{"formula": "Ba3Y2F12", "sg": "P4/mbm", "xc": "PBEsol, at the ground state's structure", "estimated depth of the Ce³⁺ 5d level below the conduction band edge [eV]": 1.03}
{"formula": "CaAl2ON2", "sg": "Cmc21", "xc": "r2SCAN+U, at the ground state's structure", "estimated depth of the Ce³⁺ 5d level below the conduction band edge [eV]": 0.98}
{"formula": "LiBaMgGaSiN4", "sg": "I-4", "case": "site: Ba1", "xc": "r2SCAN+U, at the ground state's structure", "estimated depth of the Ce³⁺ 5d level below the conduction band edge [eV]": 0.86}
{"formula": "SrCaBN2Cl", "sg": "P21/m", "xc": "r2SCAN+U, at the ground state's structure", "estimated depth of the Ce³⁺ 5d level below the conduction band edge [eV]": 0.46}